First-principles data

Crystal & Space group & Case & Theory & Remark & Result \\
\hline
Pt$_2$IrW$_3$ & No. 187 & - & r²SCAN & - & formation enthalpy -0.1 eV atom⁻¹ \\
KCl$_3$ & No. 61 & - & r²SCAN+rVV10 & - & V/N 28 Å³ per atom \\
Ac5BiS4 & I4/m & - & time-dependent LDA & - & energy loss at the strongest EEL peak by time-dependent density functional theory 24.5 eV \\
K2TiOF4 & P4mm & - & r²SCAN+rVV10 & - & frequency of the softest optical mode at the Brillouin-zone center 86 1/cm; highest phonon frequency at Γ with the non-analytical term correction 851 1/cm \\
PtMgI$_6$ & No. 162 & - & optB86b-vdW & - & mass density 5.60 g/cm^3; E$_{hull}$ (compound itself excluded from the hull) 30 meV atom⁻¹ \\
Au$_2$LaSi$_2$ & No. 139 & - & r²SCAN & - & formation enthalpy -0.7 eV atom⁻¹ \\
elpasolite ScNaCs$_2$F$_6$ & No. 225 & temperature: 300 & Boltzmann equation in PET-MAD (on a structure that the potential relaxed and DFT didn't) & - & phonon mean free path at 50% cumulative lattice thermal conductivity at 300 K (BTE, machine-learning potential) 24.4 nm \\
Cs$_4$TeO$_5$ & No. 79 & - & HSE06 with spin-orbit coupling & - & spin splitting at the bottom of the conduction band with the HSE06 hybrid functional 0.000 meV; HSE06 band-gap energy (SOC included) 3.41 eV; HSE06 spin-splitting energy ΔE at the VBM 0.000 meV; HSE06 Rashba coefficient α$_R$ at the CBM 0.01 eV Å; HSE06 valence-band-edge Rashba constant 0.00 eV Å; HSE06 lowest direct band gap minus fundamental band gap, both including spin–orbit coupling 0.00 eV \\
Lu2PtSi & Fm-3m & - & r²SCAN & - & width of the energy window where the principal components of Re ε differ in sign 0.00 eV; C* value in CIELAB colour space 8; CIELAB L* 72; a* (CIE 1976 L*a*b*) 7; b* -3; minimum ħω_p over polarizations 5.28 eV \\
In$_2$AuCa & No. 63 & - & r²SCAN & - & formation enthalpy -0.6 eV atom⁻¹ \\
RaLiP & No. 194 & - & r²SCAN & - & mass density 5.29 g/cm^3; E$_{hull}$ (compound itself excluded from the hull) -27 meV atom⁻¹; energy of cohesion 3.13 eV atom⁻¹ \\
WCs$_2$O$_4$ & No. 62 & - & r²SCAN & - & electronic part of the relative permittivity at the r²SCAN level 2.66 \\
La4In3 & I-43d & - & a learned potential, Reuss's bound at 300 K, on a structure that the potential relaxed and DFT didn't & - & MLFF Reuss bound on the bulk modulus at T = 300 K 46.8 GPa \\
Ta2FeH2 & I4/mmm & double counting: fixed, kelvin: 600 & PBEsol+DMFT at 600 K with a fixed double counting & - & percentage of magnetic-ion-derived states at the poorer edge of the DMFT gap E$_g$, reported as 0 if E$_g$ is zero or set by a wide band 0.0 % \\
Al$_5$CuLi & No. 123 & - & r²SCAN & - & width of the energy window where the principal components of Re ε differ in sign 0.00 eV; C* value in CIELAB colour space 4; CIELAB L* 88; a* (CIE 1976 L*a*b*) -1; b* -4; minimum ħω_p over polarizations 6.83 eV \\
IrScH$_3$ & No. 63 & - & r²SCAN & - & mass density 9.01 g/cm^3; E$_{hull}$ (compound itself excluded from the hull) -150 meV atom⁻¹; energy of cohesion 4.28 eV atom⁻¹; N(E$_F$) 0.10 per eV per atom \\
Bi$_2$Pt & No. 225 & - & r²SCAN+rVV10, for the best-conducting or the mean polarisation & - & first plasmon energy E$_p$ (best-conducting or mean polarisation) 14.53 eV \\
PbSb$_2$S$_4$ & No. 166 & - & r²SCAN & - & highest hole effective mass in any crystal direction 0.69 m0; splitting between the top two valence bands at the VBM 1.10 eV; smallest vertical gap to the next band up among states near the conduction band edge 0.71 eV; minimum energy spacing between the highest and second-highest valence bands near the band edge 0.67 eV; highest conduction- or valence-band effective mass m* in any direction with the r2SCAN functional 5.08 m0 \\
PbRbSb & No. 44 & - & r²SCAN+rVV10 & - & formation enthalpy -0.4 eV atom⁻¹ \\
ordered Ba$_{1.5}$Ca$_{0.5}$Pt & No. 160 & - & r²SCAN, for the best-conducting or the mean polarisation & above a zero of ε1 at 2.68 eV that is too damped to count & first plasmon energy E$_p$ (best-conducting or mean polarisation) 6.62 eV \\
GaMoO4 & C2/m & - & r²SCAN+rVV10 & - & V/N 10 Å³ per atom \\
AlKH$_2$F$_2$ & No. 123 & - & r²SCAN+rVV10 & - & V/N 13 Å³ per atom \\
NaRbTe & No. 189 & - & r²SCAN+rVV10 & - & calculated E$_g$ 2.1 eV \\
WLaKH$_9$ & No. 187 & - & r²SCAN & - & formation enthalpy -0.3 eV atom⁻¹ \\
Mo$_2$VP$_3$ & No. 189 & - & r²SCAN & - & magnetization M 0.0 μB per atom \\
AlBe$_2$Ni$_2$ & No. 139 & - & r²SCAN, from the optical spectrum & - & Drude plasma energy ħω_p 4.81 eV \\
Nb$_2$BiYO$_8$ & No. 5 & - & r²SCAN, of the electrons alone, at long wavelengths & - & refractive index n 2.296; birefringence Δn 0.169 \\
PdBaSi$_3$ & No. 107 & - & isotropic Eliashberg theory in r²SCAN & - & isotropic Eliashberg T$_c$ 3.4 K \\
TlPdCsAs$_2$ & No. 63 & - & r²SCAN+rVV10 & - & magnetization M 0.0 μB per atom \\
Te$_2$SO$_7$ & No. 31 & - & HSE06 & - & calculated E$_g$ 5.0 eV \\
ordered Mg$_{0.5}$Hg$_{0.5}$Se & No. 122 & - & r²SCAN & - & formation enthalpy -0.8 eV atom⁻¹ \\
NiZnAl2 & Fm-3m & - & r²SCAN & - & formation enthalpy -0.2 eV atom⁻¹ \\